Within r2SCAN, for the best-conducting or the mean polarisation, Hf2InB2 in P-6m2 (remark: above a zero of ε1 at 1.38 eV that is too damped to count) is found to have a lowest plasmon excitation energy (polarization-averaged or polarized along the best-conducting direction) of 17.64 eV.